## Ga2SnBi2 (space group I4/mmm), Pb substituting for Sn, 1 in 5
DFT-PBEsol results
energy of substitution: 0.05 eV

## Co2Ir2Ru, thin (0001)-oriented layer, about 10 Å thick (on the ordered crystal's own axes)
hybrid DFT (HSE06) results
theoretical VBM–CBM gap: 0.00 eV

## CuPt2Zn (space group No. 166), neutral V_Pt center, 36-atom cell
HSEsol results
mean density of states in a window of roughly ±0.4 eV centred on E_F: 0.356 states/eV per atom

## Hf2Te3 (space group No. 148), Br_Te center, 1 in 18
HSEsol results
mean density of states in a window of roughly ±0.4 eV centred on E_F: 0.365 states/eV per atom

## Hg4S2SeTe (space group No. 25), neutral S_i center, 32-atom cell, from the pure elements
r²SCAN+D4+SOC results
remark: doubtful: it includes the strain energy of another functional's geometry
formation enthalpy: 0.48 eV

## Mg2TiSiN4 (space group Pmn21), P substituting for N (site 1 of 3), 1 in 16
SCAN results
theoretical widest band gap in the vicinity of the Fermi level: 1.935 eV
theoretical energy gap between occupied and unoccupied states: 1.935 eV

## Au6Bi2In3Sb (space group No. 8)
SevenNet-l3i5 (machine-learned potential) results
Voigt–Reuss–Hill shear modulus: 8.94 GPa
E_Hill: 25.67 GPa
highest zone-center phonon frequency of the computed cell: 132.4 1/cm
mixing enthalpy with respect to R3m InAu2Sb and R3m InAu2Bi: -0.494 meV atom⁻¹
ν_VRH: 0.436
longitudinal sound speed in the polycrystalline material: 2.607 km/s

## HfO6PtSr2 (space group No. 12), In_Hf center, 1 in 4
DFT (r2SCAN) results
remark: doubtful: the moment doesn't fit the electron count, so bands are partly filled on this k-mesh
theoretical widest band gap in the vicinity of the Fermi level: 1.832 eV
theoretical energy gap between occupied and unoccupied states: 0.000 eV